First-principles data

amorphous SnO2, reaction Sn-O + H2O → Sn-OH + H-O of one molecule with one Sn-O bond, at one 2.05 Å bond picked for a low transition state, with the attacked Sn bonded to 5 O, and the leaving O to 3 Sn at angles of 106° and 126° to the bond; rev-vdW-DF2 on r2SCAN+rVV10 geometries (remark: barely checked against measurements; a learned potential made the glass; other bonds change too; probably about 0.2 eV too low, to judge by coupled cluster on molecules; the search is unsure in glasses with a metal; next to no barrier is left with zero-point energy; the attacked bond doesn't fully break); activation energy relative to the molecule's lowest-energy state next to the bond: 0.02 eV
Ge(111) with a single hydrogen atom chemisorbed on each first-layer germanium atom, etch step (*Ge)3Ge(OCH3) + H2O(g) → (*Ge)2Ge(OCH3)(OH) + *GeH (H2O breaking the Ge-Ge back bond), 1.25 nm² supercell; HSE06-D3(BJ)//r2SCAN+rVV10 with a ωB97M-V cluster correction (remark: r2SCAN+rVV10 missed its lab check on barriers); activation barrier relative to the adsorbed reactants: 2.32 eV; TS energy relative to isolated reactants: 1.98 eV; Ea (reverse): 1.20 eV
α-cristobalite SiO2(101) terminated by 4.9 non-geminal single silanol groups per nm², reaction O-SiH2(SiH3)* + O3 → O-SiH(SiH3)(OOOH)* (oxidant's insertion; following O-H* + Si3H8 → O-SiH2(SiH3)* + SiH4; the grafted Si is bonded to one O of the surface), surface cell area 1.63 nm²; RPBE//r2SCAN+rVV10 (remark: not checked against measurements; one determinant describes ozone poorly); activation barrier relative to the adsorbed state: 0.17 eV; ETS relative to separated reactants: 0.24 eV; energy barrier of the reverse step: 3.04 eV; Ea,overall (largest energy increase from any state to a later one): 0.24 eV
Si(100)-2×1 with the dangling bond of every dimer atom saturated by one H, etch step (*Si)2SiI2 + HI(g) → (*Si)SiI3 + *SiH (HI breaking the Si-Si back bond; once the site has reacted with 1 HI), 1.18 nm² supercell; HSE06-D3(BJ)//r2SCAN+rVV10 (remark: r2SCAN+rVV10 missed its lab check on barriers); activation barrier relative to the adsorbed reactants: 1.33 eV; TS energy relative to isolated reactants: 1.03 eV; Ea (reverse): 1.60 eV; overall activation barrier ΔE‡ (largest uphill difference between any state and a subsequent one): 1.33 eV
hydroxyl-covered α-phase Al2O3(1-102), terminal OH 4.1 nm⁻², bridging OH 4.1 nm⁻², etch step *Al + *OH + HF(g) + NH3(g) → *Al-F + H2O(g) + NH3(g) (HF turning OH into H2O, with NH3 as the proton's relay), 1.22 nm² supercell; RPBE//r2SCAN+rVV10 (remark: not checked against measurements; a barrierless path may exist; a higher saddle may lie on the way; the saddle covers only a later part of the step); activation energy relative to the start of the reaction path: 0.35 eV; TS energy relative to isolated reactants: -1.42 eV
pristine (111) facet of bixbyite-phase Y2O3, etch step *OH + *OH → *O + H2O(g) (H2O forming from OH and a neighbouring OH; once the site has reacted with 2 HBr), 1.94 nm² supercell; RPBE//r2SCAN+rVV10 (remark: not checked against measurements; the initial surface may have a lower form; the saddle may be that of another motion); activation energy barrier: 1.94 eV; activation energy of the reverse reaction starting from the adsorbed products: 0.06 eV
pristine Co(0001) surface, reaction AlMe* → Al* + Me* (further dissociation; following AlMe3 → AlMe2* + Me* and then AlMe2* → AlMe* + Me*; the grafted Al is bonded to three Co of the surface), surface cell area 0.84 nm²; RPBE//r2SCAN+rVV10 (remark: not checked against measurements); activation energy barrier (Ea): 1.66 eV; energy barrier of the reverse step: 0.40 eV
GeSe in the amorphous state, reaction Ge-Ge + CH3OH → Ge-OCH3 + H-Ge of one molecule with one Ge-Ge bond, representative site, bond length 2.72 Å, first shell of attacked Ge: 2 Se + 1 Ge, first shell of leaving Ge: 2 Se + 2 Ge at 114°, 115°, 127° to the bond; r2SCAN on r2SCAN+rVV10 geometries (remark: barely checked against measurements; a learned potential made the glass; probably about 0.2 eV too low, to judge by coupled cluster on molecules); activation energy relative to the molecule's lowest-energy state next to the bond: 1.31 eV
β-Si3N4(0001) with respective NH2 and NH surface densities of 6.0 and 6.0 nm⁻², reaction N-H* + TiBr4 → N-TiBr3* + HBr (first ligand exchange), 1.50 nm² surface cell; HSE06-D3(BJ)//r2SCAN+rVV10 (remark: r2SCAN+rVV10 missed its lab check on barriers; a lower path may exist); activation energy from an intermediate: 0.94 eV; TS energy relative to isolated reactants: -0.38 eV; Eb,rev from an intermediate state: 0.27 eV; overall activation energy (maximum energy increase from any state to any later state, including desorption): 1.00 eV
bare GeO2 rutile (110), etch step CF3I(g) → CF3 (on 1 O) + I (on 1 Ge) (CF3I breaking its C-I bond), 1.07 nm² supercell; RPBE//r2SCAN+rVV10 (remark: not checked against measurements; sensitive to the slab's thickness); activation barrier relative to the adsorbed reactants: 1.93 eV; TS energy relative to isolated reactants: 2.07 eV; Ea (reverse): 2.43 eV; overall activation barrier ΔE‡ (largest uphill difference between any state and a subsequent one): 2.07 eV
hydroxylated monoclinic HfO2(-111) with 2.3×10¹⁴ cm⁻² terminal and 2.3×10¹⁴ cm⁻² bridging OH groups, reaction O-H* + Cu(acac)2 → O-Cu(acac)* + Hacac (first ligand exchange), surface cell area 1.31 nm²; ωB97M-V//r2SCAN+rVV10 (remark: r2SCAN+rVV10 missed its lab check on barriers; a higher saddle may lie on the way; a lower path may exist; crowded by its periodic images); activation barrier relative to the adsorbed state: 1.23 eV; ETS relative to separated reactants: -1.40 eV; reverse reaction barrier relative to the adsorbed product state: 0.10 eV
TiN(111) surface with every next-layer N site occupied by NH, reaction N-H* + AlMe3 → N-AlMe2* + CH4 (first ligand exchange), surface cell area 0.93 nm²; rev-vdW-DF2//r2SCAN+rVV10 (remark: r2SCAN+rVV10 missed its lab check on barriers); activation barrier relative to the adsorbed state: 0.64 eV; ETS relative to separated reactants: -0.16 eV; reverse reaction barrier relative to the adsorbed product state: 1.78 eV; overall activation energy, largest rise from any state to a later one, with desorption included: 0.64 eV
H-terminated AlN(0001)-(2×2) with N adatoms, reaction CH3(g) + H* → CH4(g) (abstraction by a radical) at a surface N adatom, surface cell area 1.00 nm²; RPBE//r2SCAN+rVV10 (remark: r2SCAN+rVV10 missed its lab check on barriers; a higher saddle may lie on the way; an electron probably moves on adsorption; the barrier may be largely the molecule's release from another site; the surface has already gained unpaired spins); activation barrier relative to the adsorbed state: 0.73 eV
m-ZrO2(001), clean surface, etch step SF6(g) → F (on 2 Zr) + SF5 (on 1 O and 1 Zr) (SF6 breaking its S-F bond), surface unit cell of 1.07 nm²; r2SCAN+rVV10 (remark: not checked against measurements; a lower path may exist; the surface is metastable, as it has a lower form); activation barrier relative to the adsorbed state: 1.17 eV; transition state energy with respect to the separated reactants: 0.73 eV; Eb,rev: 4.02 eV; Ea,overall (largest rise from any state to a later one): 1.17 eV
fluorinated wurtzite ZnO(10-10) with 11.9 F/nm², ligand transfer F* + SiHCl3 → Cl* + SiHFCl2, which hands Cl to a top Zn atom (originally bonded to 4 F and 1 O), surface unit cell of 1.34 nm²; RPBE//r2SCAN+rVV10 (remark: r2SCAN+rVV10 missed its lab check on barriers; a higher saddle may lie on the way; the saddle covers only a later part of the step; the surface is metastable, as it has a lower form); activation barrier relative to the adsorbed state: 1.53 eV; transition state energy with respect to the separated reactants: 1.91 eV
a-SiO2 (1 OH per 6 Si, Si36O75H6 supercell), reaction Si-OH + CH3OH → Si-OCH3 + H2O of one molecule with one Si-OH bond, single site chosen for low TS energy, bond length: 1.61 Å, attacked Si coordination: 4 O, leaving O coordination: 1 H + 1 Si, bond angle at that O: 121°; r2SCAN on r2SCAN+rVV10 geometries (remark: barely checked against measurements; the glass is a bond-switching model; probably about 0.2 eV too low, to judge by coupled cluster on molecules; the highest of 2 saddles); activation energy relative to the molecule's lowest-energy state next to the bond: 1.20 eV
clean Si(001)-2x1 with its in-plane lattice constant changed by +1.5%, reaction P (second layer) + Si (top layer) → P (top layer) + Si (second layer) (direct exchange between the top two layers; the two bonded atoms swap places directly, with no adatom or vacancy to help), surface cell area 2.44 nm²; HSE06-D3(BJ)//r2SCAN+rVV10 (remark: not checked against measurements; a bare dimer is flat rather than buckled in some state; a higher saddle may lie on the way; its electronic state is in doubt; on this stretched face a flat dimer may be lower); energy barrier from a local minimum to a saddle point, largest along the path: 1.63 eV; Ea,rev (largest minimum-to-saddle rise): 2.33 eV
pristine Pt(111) surface, reaction MoF6 → MoF5* + F* (dissociative adsorption), surface cell area 1.07 nm²; rev-vdW-DF2//r2SCAN+rVV10 (remark: r2SCAN+rVV10 missed its lab check on barriers; a structure isn't fully relaxed; its electronic state is in doubt; no saddle was found); activation barrier relative to the adsorbed state: 0.99 eV; Ea,overall (largest energy increase from any state to a later one): 0.99 eV
otherwise clean GaN(10-10) surface, reaction SiH2Cl2(g) + NH2* → NH(SiH2Cl)* + HCl(g) (exchange with a surface group; the two bonds swap partners) at a surface Ga atom, next to an H-covered N atom, in-plane cell area 1.32 nm²; rev-vdW-DF2//r2SCAN+rVV10 (remark: not checked against measurements; a barrierless path may exist; a lower path may exist); activation barrier relative to an intermediate: 1.49 eV; ETS relative to separated reactants: -0.52 eV; barrier for the back reaction out of an intermediate: 1.12 eV; overall activation energy, largest rise from any state to a later one, with desorption included: 1.66 eV
hexagonal La2O3(0001) hydroxylated to 10.0 OH/nm², reaction O-H* + O-AlMe2* → (O)2AlMe* + CH4 (later ligand exchange; following O-H* + AlMe3 → O-AlMe2* + CH4; the grafted Al is bonded to one O and one OH of the surface), surface cell area 1.20 nm²; rev-vdW-DF2//r2SCAN+rVV10 (remark: r2SCAN+rVV10 missed its lab check on barriers; may be largely strain; other bonds change too); activation energy barrier (Ea): 1.15 eV; reverse reaction barrier relative to the adsorbed product state: 1.43 eV
MoS2 monolayer missing one top S in every 16, etch step CH3F(g) → CH3 (near the surface, with no covalent bond to it) + F (on 2 Mo) (CH3F breaking its C-F bond), 1.40 nm² supercell; rev-vdW-DF2//r2SCAN+rVV10 (remark: not checked against measurements; its electronic state is in doubt); activation barrier relative to the adsorbed reactants: 0.90 eV; TS energy relative to isolated reactants: 0.69 eV; Ea (reverse): 0.11 eV; overall activation barrier ΔE‡ (largest uphill difference between any state and a subsequent one): 0.90 eV
(100)-oriented Si0.5Ge0.5 with a 2×1 surface whose dimer atoms each carry one H, etch step (*Ge)(*Si)Ge(OH)2 + H2O(g) → (*Si)Ge(OH)3 + *GeH (H2O breaking the Ge-Ge back bond; once the site has reacted with 1 H2O), the Ge atom with initial neighbours O 1.79 Å, O 1.80 Å, Si 2.40 Å, Ge 2.44 Å, cleaving its 2.44 Å bond, 1.22 nm² slab cell; HSE06-D3(BJ)//r2SCAN+rVV10 with a ωB97M-V cluster correction (remark: r2SCAN+rVV10 missed its lab check on barriers; one random arrangement of the alloy); activation barrier relative to the adsorbed reactants: 1.81 eV; TS energy relative to isolated reactants: 1.35 eV; Ea (reverse): 1.12 eV
OH-covered bixbyite In2O3(111), bridging OH site density 3.4 per nm², reaction O-H* + Sn(OMe)4 → O-Sn(OMe)3* + MeOH (first ligand exchange), surface cell area 1.78 nm²; ωB97M-V//r2SCAN+rVV10 (remark: r2SCAN+rVV10 missed its lab check on barriers; a lower path may exist; the saddle may be that of another motion); activation barrier relative to the adsorbed state: 1.28 eV; ETS relative to separated reactants: -2.33 eV; reverse reaction barrier relative to the adsorbed product state: 0.22 eV; overall activation energy, largest rise from any state to a later one, with desorption included: 1.83 eV
ZrSiO4 in the amorphous state, reaction Zr-O + NH3 → Zr-NH2 + H-O of one molecule with one Zr-O bond, one typical reaction site, bond length 2.19 Å, first shell of the attacked Zr: 7 O, of the leaving O: 1 Si and 2 Zr at 102° and 105° to the bond; r2SCAN on r2SCAN+rVV10 geometries (remark: barely checked against measurements; a learned potential made the glass; other bonds change too; probably about 0.2 eV too low, to judge by coupled cluster on molecules; the search is unsure in glasses with a metal; includes the molecule's move from another atom, where it may react more easily; leaves out any barrier to the bond's final parting); activation energy relative to the molecule's lowest-energy state next to the bond: 1.59 eV
H:3C-SiC(001) (2×1 reconstruction), reaction CH4(g) + H* → CH3* + H2(g) (exchange with a surface group; the two bonds swap partners) at a surface Si atom, surface cell area 1.52 nm²; rev-vdW-DF2//r2SCAN+rVV10 (remark: not checked against measurements); activation barrier relative to the adsorbed state: 3.25 eV; ETS relative to separated reactants: 3.14 eV; reverse reaction barrier relative to the adsorbed product state: 2.87 eV; overall activation energy, largest rise from any state to a later one, with desorption included: 3.25 eV
La2Si2O7 in the amorphous state, reaction La-O + H2 → La-H + H-O of one molecule with one La-O bond, one representative bond of length 2.53 Å between the attacked La (bound to 8 O) and the departing O (bound to 4 La, at 93°, 103° and 111° to the bond); rev-vdW-DF2 on r2SCAN+rVV10 geometries (remark: barely checked against measurements; a learned potential made the glass; other bonds change too; probably about 0.2 eV too low, to judge by coupled cluster on molecules; the search is unsure in glasses with a metal); activation energy relative to the molecule's lowest-energy state next to the bond: 1.59 eV
amorphous InGaZnO4 surface with an OH density of 6.9 nm⁻², reaction O-Zr(C5H5)(NMe2)2* + H2O → O-Zr(C5H5)(NMe2)(OH)* + HNMe2 (co-reactant's ligand exchange; following O-H* + ZrCp(NMe2)3 → O-Zr(C5H5)(NMe2)2* + HNMe2; the grafted Zr is bonded to two O of the surface), surface cell area 1.16 nm²; RPBE//r2SCAN+rVV10 (remark: r2SCAN+rVV10 missed its lab check on barriers; a higher saddle may lie on the way; a lower path may exist; one patch of a glass that a learned potential made; the saddle may be that of another motion); activation barrier relative to the adsorbed state: 0.40 eV; ETS relative to separated reactants: 0.11 eV; reverse reaction barrier relative to the adsorbed product state: 0.47 eV
TiSi2O6 in the amorphous state, reaction Ti-O + NH3 → Ti-NH2 + H-O of one molecule with one Ti-O bond, for cleavage of one 2.18 Å bond chosen for its low final-state energy, with attack on Ti bound to 6 O and the leaving O bridging 3 Ti at 92° and 98° to the cleaved bond; r2SCAN on r2SCAN+rVV10 geometries (remark: barely checked against measurements; a learned potential made the glass; other bonds change too; probably about 0.2 eV too low, to judge by coupled cluster on molecules; the search is unsure in glasses with a metal; includes the molecule's move from another atom, where it may react more easily); activation energy relative to the molecule's lowest-energy state next to the bond: 1.15 eV
clean Ge(001) 2×1, reaction Ge2H6(g) → Ge2H5* + H* (dissociative adsorption; Ge2H5 goes to the Sn atom and H to the Ge atom) at neighbouring atoms of two dimers in one row (bare Ge and bare Sn), surface cell area 2.56 nm²; HSE06-D3(BJ)//r2SCAN+rVV10 (remark: r2SCAN+rVV10 missed its lab check on barriers); activation barrier relative to the adsorbed state: 0.75 eV; ETS relative to separated reactants: -0.02 eV; energy barrier of the reverse step: 1.55 eV; Ea,overall (largest energy increase from any state to a later one): 0.75 eV
bare TiC(100), etch step CCl4(g) → CCl3 (on 2 Ti) + Cl (on 1 Ti), where the CCl3 is held only through its Cl, with no bond from its C to the surface (CCl4 breaking its C-Cl bond), 1.21 nm² cell; rev-vdW-DF2//r2SCAN+rVV10 (remark: not checked against measurements); activation barrier relative to the adsorbed state: 0.37 eV; transition state energy with respect to the separated reactants: -0.26 eV; Eb,rev: 0.04 eV; Ea,overall (largest rise from any state to a later one): 0.37 eV
(110)-oriented InP with a clean surface, etch step (*P)2(*PBr)InBr → the surface without it + InBr(g) (InBr leaving; once the site has reacted with 1 Br2), surface unit cell of 1.47 nm²; r2SCAN+rVV10 (remark: not checked against measurements; a lower path may exist; a spin crossing wasn't calculated); forward activation energy: 2.52 eV; overall energy barrier, desorption included (largest energy rise from any state to any later state): 2.83 eV
amorphous GeSe2, reaction Ge-Se + H2S → Ge-SH + H-Se of one molecule with one Ge-Se bond, at the bond with the lowest transition state found; rev-vdW-DF2 on r2SCAN+rVV10 geometries (remark: barely checked against measurements; a learned potential made the glass; probably about 0.2 eV too low, to judge by coupled cluster on molecules; the attacked bond doesn't fully break); activation energy relative to the molecule's lowest-energy state next to the bond: 0.57 eV